Formula & Space group & System & Method & Density of states within about 0.4 eV of the Fermi energy [states/eV per atom] \\
\hline
Pd3In intermetallic & Pmmn, no. 59 & Hg_{In}, 1 of 8 replaced & r2SCAN-L & 0.523 \\